Q: What does MACE-MPA-0 (machine-learned potential) give for Mn2FeCo3Ni6 [No. 25]?
A: The lowest optical phonon at the zone centre (negative if imaginary) is 106.2 cm⁻¹.

Task: estimate the DFT (PBE) result for NbW5 [No. 65] (12 GPa).
Answer: theoretical band gap 0.0 eV